With BEEF-vdW on rescaled rev-vdW-DF2 geometries, we obtain for Cl in place of one Si atom 5.4 Å below the Si-terminated C49-TiSi2(021) surface (axes a < c < b) (remark: the same calculation in rev-vdW-DF2 missed its lab check on pure metals; the real surface would probably be partly covered by its own adatoms) a substitution energy of Cl for Si (Cl referenced to gas-phase HCl minus ½ H2, Si to solid Si) of 2.94 eV.
With rev-vdW-DF2, we obtain for the Si-terminated Mo3Si(110) slab with S substituted at one Si site 3.2 Å below the surface (remark: this method missed its lab check on pure metals) an E_f(S_Si) referenced to H2S(g) − H2(g) and solid Si of 2.06 eV.
Calculations on Ag in place of one Ni atom 1.7 Å below the Ni/Si-terminated NiSi(111) surface (axes b < a < c) with r2SCAN+rVV10 on rescaled rev-vdW-DF2 geometries (remark: the same calculation in rev-vdW-DF2 missed its lab check on pure metals; metastable, as the impurity lies lower away from the site) yield an Ag-on-Ni substitutional formation energy E_form with chemical potentials from the elemental solids (Ni ferromagnetic) of 2.22 eV and an energy of segregation from the corresponding site 4.0 Å deep to this site (negative if favorable) of -0.29 eV.
Calculations on In substituting for one Sc atom at a depth of 4.9 Å in Al/Sc-terminated Al3Sc(111) with rev-vdW-DF2 (remark: this method missed its lab check on pure metals) yield a substitution energy E_sub with InH3 gas minus 3/2 H2 as the In reservoir and solid Sc as the Sc reservoir of 1.34 eV.
With r2SCAN+rVV10 on rescaled rev-vdW-DF2 geometries, we obtain for P substituting for one Ir atom 4.6 Å beneath the stepped Ir(211) surface (remark: the same calculation in rev-vdW-DF2 missed its lab check on pure metals) a substitution energy E_sub with PH3 gas minus 3/2 H2 as the P reservoir and solid Ir as the Ir reservoir of 1.30 eV.
Calculations on the Si-terminated NiSi2(111) slab with Nb substituted at one Si site 4.6 Å below the surface with BEEF-vdW on rescaled rev-vdW-DF2 geometries (remark: the same calculation in rev-vdW-DF2 missed its lab check on pure metals) yield a substitutional formation energy E_form (Nb supplied by solid niobium, Si removed to solid silicon) of 0.65 eV.
Calculations on substitutional Pd at a site 4.2 Å below the Ru(0001) surface with BEEF-vdW on rescaled rev-vdW-DF2 geometries (remark: the same calculation in rev-vdW-DF2 missed its lab check on pure metals) yield a substitutional formation energy E_form (Pd supplied by solid palladium, Ru removed to solid ruthenium) of 0.51 eV.
Calculations on the Si_Ti point defect 4.2 Å beneath the Al-terminated (110) surface of γ-TiAl ((hkl) based on the 4-atom cell) with BEEF-vdW on rescaled rev-vdW-DF2 geometries (remark: the same calculation in rev-vdW-DF2 missed its lab check on pure metals) yield a substitutional formation energy E_form (Si supplied by solid silicon, Ti removed to solid titanium) of 0.07 eV.
With rev-vdW-DF2, we obtain for the (111) face of copper with one tantalum atom incorporated substitutionally in its first atomic layer (remark: this method missed its lab check on pure metals) a substitutional formation energy E_form (Ta supplied by solid tantalum, Cu removed to solid copper) of 1.64 eV and an energy of segregation from the corresponding site 4.1 Å deep to this site (negative if favorable) of 0.44 eV.
Calculations on the Si-terminated CoSi2(111) slab with Nb substituted at one Si site 4.5 Å below the surface with r2SCAN+rVV10 on rescaled rev-vdW-DF2 geometries (remark: the same calculation in rev-vdW-DF2 missed its lab check on pure metals; the thin clean slab is slightly more stable with its upper planes slid) yield a substitutional formation energy E_form (Nb supplied by solid niobium, Si removed to solid silicon) of 0.65 eV and an energy of segregation from the corresponding site 6.1 Å deep to this site (negative if favorable) of 0.04 eV.
With rev-vdW-DF2, we obtain for Ru-substituted NiAl(110) (one Al replaced in the terminating Al/Ni plane) (remark: this method missed its lab check on pure metals) a substitutional formation energy E_form (Ru supplied by solid ruthenium, Al removed to solid aluminum) of 2.36 eV and an energy of segregation from the corresponding site 4.2 Å deep to this site (negative if favorable) of 0.31 eV.
With r2SCAN+rVV10 on rescaled rev-vdW-DF2 geometries, we obtain for Ni in place of one Si atom in the top plane of the Si-terminated MnP-type RhSi(011) surface (axes b < a < c) (remark: the same calculation in rev-vdW-DF2 missed its lab check on pure metals) an E_sub (Ni replacing Si, vs. solid Si and FM solid Ni) of 2.50 eV and an energy of segregation from the corresponding site 4.2 Å deep to this site (negative if favorable) of -0.38 eV.
With r2SCAN+rVV10 on rescaled rev-vdW-DF2 geometries, we obtain for the Al-terminated Al3Ta(110) slab with S substituted at one Al site 4.0 Å below the surface (remark: the same calculation in rev-vdW-DF2 missed its lab check on pure metals) an E_f(S_Al) referenced to H2S(g) − H2(g) and solid Al of 1.64 eV.
Calculations on an Ru atom occupying an Nb site in amorphous Ni60Nb40 (sample mean, one value per site) with PBEsol on r2SCAN geometries (remark: not checked against measurements; a learned potential made the glass; only 2 sites gave a value) yield a substitutional energy with respect to bulk ruthenium and bulk niobium of 0.17 eV.
Calculations on one nitrogen atom incorporated on the silicon sublattice in the outermost plane of the silicon-terminated (021) face of ZrSi2 (axes c < a < b, N relaxes off the site) with r2SCAN+rVV10 on rescaled rev-vdW-DF2 geometries (remark: the same calculation in rev-vdW-DF2 missed its lab check on pure metals) yield a substitution energy E_sub with NH3 gas minus 3/2 H2 as the N reservoir and solid Si as the Si reservoir of 0.34 eV and an energy of segregation from the corresponding site 5.6 Å deep to this site (negative if favorable) of -2.09 eV.
Calculations on Cl-doped stepped Mo(321) (one substitutional dopant in the top plane) (chlorine relaxes away from the ideal site) with BEEF-vdW on rescaled rev-vdW-DF2 geometries (remark: the same calculation in rev-vdW-DF2 missed its lab check on pure metals) yield a substitution energy of Cl for Mo (Cl referenced to gas-phase HCl minus ½ H2, Mo to solid Mo) of -1.83 eV and an energy of segregation from the corresponding site 4.0 Å deep to this site (negative if favorable) of -5.88 eV.